Simulation summary

- Ru monomer on Cu(111) with a quarter of the first-layer atoms replaced by Ta: DFT-PBEsol (remark: not checked against measurements; the adatom is metastable, as it's lower once it enters or rearranges the surface; it may sink or react before it hops; the added element's arrangement is assumed) hopping diffusion barrier E_hop along the lowest-barrier direction 0.439 eV, adatom–surface atom exchange barrier, Eex 0.424 eV